Computed values

Task: estimate the optB88-vdW//rev-vdW-DF2 result for Rh(C2H4)2(acac)/Rh(211) (acac: acetylacetonate) (remark: the same calculation in rev-vdW-DF2 missed its lab check on binding energies).
Answer: harmonic Gibbs free energy of adsorption at 10 Pa and 200 °C -1.29 eV, harmonic Gibbs free energy of adsorption at 10 Pa and 300 °C -0.97 eV and harmonic Gibbs free energy of adsorption at 10 Pa and 400 °C -0.66 eV

Task: estimate the LDA result for polar o-phase (Pca21) HfO2 containing uncompensated O vacancies at a site concentration of 1.56% ((001) film at -2% biaxial strain, Hf32O63 cell, uniform polarization reversal through the tetragonal structure) (remark: the same calculation in r2SCAN+rVV10 missed its lab check; real films switch at far lower fields).
Answer: Ec (intrinsic, max. path slope, forward) 19.4 MV/cm and backward intrinsic coercive field (maximum-slope estimate from the switching path) 19.4 MV/cm

Q: What does r2SCAN-D4//ωB97X-D3(BJ) give for the gas-phase dissociative ionization e⁻ + ZrCpH3 → ZrCpH2⁺ + H + 2 e⁻ (remark: not checked against measurements)?
A: The thermochemical threshold Eth(0 K) is 9.30 eV.

Q: What does scalar-relativistic ωB97M-V give for an isolated Al⁰–Br⁰ atom pair (lowest electronic state found, relative to the separated-atom limit) (remark: not checked against measurements)?
A: The interatomic potential at 1.1 Å is 56.89 eV, the interatomic potential at 1.2 Å is 37.95 eV, the interatomic potential at 1.3 Å is 24.36 eV, the interatomic potential at 1.4 Å is 14.70 eV, the interatomic potential at 1.5 Å is 7.963 eV and the interatomic potential at 1.6 Å is 3.350 eV.

Task: estimate the B2GP-PLYP-D3(BJ)//ωB97X-D3(BJ) result for the gas-phase electron-impact dissociative ionization TaF5(OH2) + e⁻ → F⁺ + TaF4(OH2) + 2e⁻ (remark: not checked against measurements).
Answer: thermochemical threshold Eth(0 K) 23.66 eV

Q: What does harmonic transition-state theory on RPBE//rev-vdW-DF2 give for the reaction Al(CH3)3* → Al(CH3)2* + CH3* on Al/Ni-terminated NiAl(110) precovered with 22.4 Ni per nm² (0.94 nm² cell) (remark: the surface itself rearranges; may be too fast, as any rise to the separated fragments isn't counted)?
A: The log10 γ at 300 °C, γ = reaction probability per gas-surface collision is 0.0.

Q: What does r2SCAN give for cleavage along the (01-12) plane of lithium metaniobate (space group R3c, rhombohedral) (structure type: LiNbO3, bulk layer spacing at the cut: 0.98 Å, terminations of the two faces: Li/O)?
A: The unrelaxed E_sep (opening δ = 1.05 Å) is 1.629 J/m², the unrelaxed E_sep (opening δ = 1.4 Å) is 2.015 J/m², the unrelaxed E_sep (opening δ = 1.9 Å) is 2.346 J/m², the unrelaxed E_sep (opening δ = 2.6 Å) is 2.556 J/m² and the unrelaxed E_sep (opening δ = 3.6 Å) is 2.648 J/m².

Task: estimate the scalar-relativistic LDA result for an isolated Be⁰–Cl⁰ atom pair (lowest electronic state found, relative to the separated-atom limit) (remark: not checked against measurements).
Answer: interatomic potential at 0.07 Å 8839.1 eV, interatomic potential at 0.1 Å 5256.5 eV, interatomic potential at 0.125 Å 3703.8 eV, interatomic potential at 0.15 Å 2747.5 eV, interatomic potential at 0.2 Å 1680.1 eV and interatomic potential at 0.25 Å 1113.8 eV